Computed values

Sn2Ge5Se7 [C2/m] (-2% uniaxial strain along [001]) was studied in SevenNet-l3i5 (machine-learned potential), where its E_strained − E_unstrained equals 1.405 meV/atom and its tension-positive uniaxial stress equals -0.906 GPa.
Within r²SCAN, a sheet of VMoO5 (ε_yy = +2%, other strain components zero, y in-plane and ⊥ shortest lattice vector) is found to have an E_strained − E_unstrained of 3.270 meV/atom and a uniaxial stress (tension positive) of -0.906 N/m.
Within PET-OMat-S (machine-learned potential), Fe3Ni2 [P4/mmm] (under biaxial strain of +0.75% in the (100) plane) is found to have an E_strained − E_unstrained of 1.540 meV/atom and a mean in-plane stress (negative in compression) of 2.881 GPa.
Ba2PbHf3O9 [P4/mmm] (-1.5% biaxial strain in the (110) plane) was studied in PBE, where its E_strained − E_unstrained equals 7.116 meV/atom and its mean in-plane stress (negative in compression) equals -5.099 GPa.
ordered In0.5Ga0.5P0.75Sb0.25 [Amm2] (-2.4% [100] uniaxial strain) was studied in r²SCAN, where its E_strained − E_unstrained equals 4.615 meV/atom and its tension-positive uniaxial stress equals -2.493 GPa.
Within PET-OMAD-S (machine-learned potential), NbMoRu2 [P4/mmm] (-0.75% biaxial strain in the (100) plane) is found to have an E_strained − E_unstrained of 2.036 meV/atom and a mean in-plane stress (negative in compression) of -2.929 GPa.
NiCu5Al2 [R-3m] ((11-20) in-plane biaxial strain of -3%, no out-of-plane cell relaxation) was studied in EAM (force field), where its E_strained − E_unstrained equals 20.23 meV/atom and its mean in-plane stress (negative in compression) equals -8.505 GPa.
ordered Sn0.25Ge0.75 [P-3m1] (under biaxial strain of +4.5% in the (0001) plane) was studied in r²SCAN, where its E_strained − E_unstrained equals 42.85 meV/atom and its mean in-plane stress (negative in compression) equals 5.422 GPa.
NaCaAsO4 [Pnma] (under biaxial strain of +3% in the (001) plane) was studied in PBE (remark: doubtful), where its E_strained − E_unstrained equals 9.063 meV/atom.
Within SevenNet-0+D3(BJ) (machine-learned potential), ordered WS1.5Se0.5 [P-3m1] (under biaxial strain of -1.2% in the (0001) plane) is found to have an E_strained − E_unstrained of 4.496 meV/atom and a mean in-plane stress (negative in compression) of -3.375 GPa.
Within PBEsol, CdP4 [P21/c] (+0.75% uniaxial strain along [001]) is found to have an E_strained − E_unstrained of 0.320 meV/atom and a tension-positive uniaxial stress of 0.732 GPa.
Ta2NbSi6 [C222] (under biaxial strain of -1.5% in the (001) plane) was studied in CHGNet 0.3.0 (machine-learned potential), where its E_strained − E_unstrained equals 4.496 meV/atom and its mean in-plane stress (negative in compression) equals -3.186 GPa.